tetrairon nitride (Fe₄N) (No. 221) was studied in MACE-MPA-0 (machine-learned potential), where its relative total energy (P4̄3m phase taken as zero) equals -235.2 meV per atom.
Within SevenNet-0 (machine-learned potential), cubic tetranickel nitride is found to have a relative total energy (P4̄3m phase taken as zero) of -189.7 meV per atom.